Computed values

1. SiHI2 adsorbed on Si-terminated MnP-type RhSi(011) (axes b < a < c) precovered with 4.4 CH2CHCH2 per nm², 1.58 nm² cell: rev-vdW-DF2 (remark: this method missed its lab check on clean surfaces; the layer rearranges into a higher form than its reference, and a lower one may exist; an adsorbed state may be short-lived) change in adsorption energy from the clean surface (positive if weaker) 1.11 eV
2. gaseous CoCp(vtms), name: (cyclopentadienyl)(vinyltrimethylsilane)cobalt: G0W0@ωB97X-D3(BJ)//ωB97X-D3(BJ) (remark: not checked against measurements) binding energy of occupied level 13 (counted from the highest, with levels of like energy grouped) 10.4 eV, binding energy of occupied level 14 (counted from the highest, with levels of like energy grouped) 10.5 eV, binding energy of occupied level 15 (counted from the highest, with levels of like energy grouped) 10.5 eV, binding energy of occupied level 16 (counted from the highest, with levels of like energy grouped) 10.7 eV, binding energy of occupied level 17 (counted from the highest, with levels of like energy grouped) 10.8 eV, binding energy of occupied level 18 (counted from the highest, with levels of like energy grouped) 10.9 eV
3. bare Rh(111), C atom (in C5H5Ru; bonded to H, 2 C and Ru; one of 5 alike) of reacted RuCp2 (split into C5H5Ru (on Rh) and C5H5 (on Rh)), coverage 1.01 per nm²: r2SCAN ΔSCF on r2SCAN+rVV10 geometries (remark: its lab check passed, but had no case like this; other products may be lower) core-level C 1s binding energy (from the Fermi level, calibrated to one measured line) 284.50 eV
4. bare Al2O3(1-102) in the α phase, recoil ejection of O from the surface, O knocked outward at 0° to the surface normal, starting 0.92 Å below the highest atom, 4 O-Al bonds to the substrate, 1.22 nm² supercell at 0 K: RPBE on r2SCAN geometries (remark: not checked against measurements) frozen-atom removal energy (to take neutral O far away with every atom frozen) 9.06 eV
5. cubic niobium carbide (Fm-3m), dissolved Si, chemical potentials bounded by the elemental phases or spontaneous vacancy formation, competing compounds not considered: optB86b-vdW on r2SCAN geometries (remark: not checked against measurements; this route is in doubt) equilibrium activation energy of diffusion as an interstitial, from its most stable site (Nb-rich) 6.89 eV, equilibrium activation energy of diffusion as an interstitial, from its most stable site (C-rich) 7.02 eV
6. zinc-blende gallium arsenide, substitutional Sn on the Ga site next to substitutional Cu on the Ga site, ground-state configuration in each charge state: HSE06 change in formation energy at a hydrostatic volume change of -1.5% (charge -1, Fermi level at the valence band top) 42 meV, change in formation energy at a hydrostatic volume change of +1.5% (charge -1, Fermi level at the valence band top) -43 meV, change in formation energy at -2% biaxial strain in the (001) plane in the most favourable orientation (charge -1, Fermi level at the valence band top) -29 meV, change in formation energy at +2% biaxial strain in the (001) plane in the most favourable orientation (charge -1, Fermi level at the valence band top) -213 meV, change in formation energy at -1% strain under uniaxial stress along [110] in the most favourable orientation (charge -1, Fermi level at the valence band top) -46 meV, change in formation energy at +1% strain under uniaxial stress along [110] in the most favourable orientation (charge -1, Fermi level at the valence band top) -52 meV
7. oxygen vacancy (V_O) close to the interface between amorphous La2O3 and amorphous SiO2, 1.2 Å into the amorphous SiO2 from interface 1, total charge 0, reaction: Si-Si + H2O → Si-OH + H-Si: RPBE (remark: one path at one site in one model; not checked against measurements) energy of the final state relative to the neutral site alone and H2O in the gas -0.72 eV
8. 2×1-reconstructed 3C-SiC(001) surface, otherwise fully H-terminated, reaction Cl* + H* → HCl(g) (recombinative desorption) at the two atoms of one dimer (Si-Cl and Si-H), in-plane supercell area 1.52 nm²: RPBE//r2SCAN+rVV10 (remark: r2SCAN+rVV10 missed its lab check on barriers; no saddle was found) activation barrier 3.16 eV
9. (001) facet of monoclinic ZrO2 hydroxylated to 7.5 bridging OH sites per nm², band of the bend of OH bonded to Hf and two Zr (the lower in wavenumber of 2 such; one mode per cell) at the reacting site after the step O-H* + HfCl4 → O-HfCl3* + HCl, 1.1 nm² per periodic cell: r2SCAN+rVV10 (remark: the product may have lower forms; less sure, as it couples to atoms that were held) share of the named motion in the band 67 %
10. amorphous multicomponent oxide with In, Ga and Zn cations in a mole ratio of 5:1:6, Zn atom (bonded to 4 O; 3.75 Å from the defect) at an O vacancy holding two H (charge +2; as one H on metal and a hydroxyl; the missing O was bonded to 2 In and 1 Ga; nearest metals Ga at 1.8 Å, In at 2.3 Å, In at 2.4 Å, Zn at 3.4 Å and Zn at 3.7 Å): r2SCAN (remark: such values missed their lab check; a learned potential made the glass) quadrupole coupling C_Q of ⁶⁷Zn 20.1 MHz, field-gradient asymmetry η 0.85
11. trigonal tantalum hemicarbide (P-3m1), substitutional Os on the C site, chemical potentials bounded by the elemental phases or spontaneous vacancy formation, competing compounds not considered: optB86b-vdW on r2SCAN geometries (remark: not checked against measurements) solution energy (Ta-rich, Os from bulk Os) 5.52 eV, solution energy (C-rich, Os from bulk Os) 7.51 eV
12. gas-phase protolysis MoO2(acac)2 + HCOOH → MoO2(HCOO)(acac) + Hacac, Hacac: acetylacetone (enol), acac: acetylacetonate: ωB97X-D3(BJ) Mo-O distance (reacting bond in the first reactant) 2.00 Å, Mo-O Mayer bond order (reacting bond in the first reactant) 0.95, Hirshfeld charge on the Mo in the first reactant 0.93 e, H-O distance (reacting bond in the second reactant) 0.97 Å, H-O Mayer bond order (reacting bond in the second reactant) 0.95
13. (Ca, Si)-codoped w-Al0.75Sc0.25N with Ca on 2.08% and Si on 2.08% of cation sites, zero pressure, single Al34Sc12SiCaN48 SQS realization, uniform (no nucleation or domain walls) switching through the layered hexagonal structure: HSE06 on r2SCAN+rVV10 geometries calculated band gap (at the transition state) 3.22 eV
14. bilayer of H-MoSeTe (Te-Mo-Se from the bottom) on H-MoSeTe (Se-Mo-Te from the bottom) in AbA BcB stacking, stacking sequence read from the bottom up, capital letters denote anions: rev-vdW-DF2 with spin-orbit coupling (remark: not checked against measurements) valence band maximum relative to the vacuum above (at K) -5.603 eV, share of the valence band maximum on layer 1 from the bottom 2 %, share of the valence band maximum on layer 2 from the bottom 98 %, conduction band minimum relative to the vacuum above (at 0.61 of the way from Γ to K) -4.559 eV, share of the conduction band minimum on layer 1 from the bottom 58 %, share of the conduction band minimum on layer 2 from the bottom 42 %
15. clean rutile TiO2(110) slab, ordered monolayer of the phosphonic acid C11H25O3P (R-PO(OH)2 → RPO3H* + H*, R = undecyl, H* on a surface anion): rev-vdW-DF2 (remark: not checked against measurements; sensitive to the slab's thickness; a small difference, which magnifies errors; at one density or more, protons moved, so the layer isn't quite the equation's product) reaction energy per added molecule (on going from 2.61 to 3.49 per nm², negative if favourable) -2.5 eV
16. hydroxylated (0001) surface of wurtzite ZnO with 5.6 bridging OH groups per nm², O atom (in HOZn; bonded to H and Zn, and to Zn of the surface) of the adsorbed product of the step O-ZnEt* + OH → O-Zn(OH)* + Et (earlier: ZnEt2 binds at O-H and loses Et as C2H6), at a coverage of 0.92/nm²: r2SCAN+rVV10 (remark: the slab has an unscreened polarization field; the product may have lower forms) bond length O-H 0.96 Å, bond length O-Zn 1.94 Å, bond length O-Zn (to the surface) 2.02 Å, height above the adsorbate-free surface's top heavy atom 0.7 Å